DFT results

ZrNbRuC (space group P63mc, no. 186) | HSEsol+SOC | cell volume per atom: 14 Å³/atom
V3Ag4 (space group P6/mmm, no. 191) | r2SCAN | theoretical density: 8.957 g/cm³ | nearest-neighbor distance averaged over all atoms: 2.573 Å | lattice parameter along the a axis: 4.828 Å | c-axis lattice parameter: 5.367 Å | first-shell ⟨d⟩ at the Ag site: 2.947 Å
TiRh2Al3 (space group P4/mmm, no. 123) | vdW-DF-cx | ΔH_f: -0.8 eV atom⁻¹
Ti4Cr (space group I4/m), -3% biaxial strain in the (001) plane | HSE06 | DOS near E_F (about ±0.2 eV): 0.883 states/eV per atom | strain energy per atom: 22.77 meV/atom | avg. in-plane stress (+ = tension): -7.541 GPa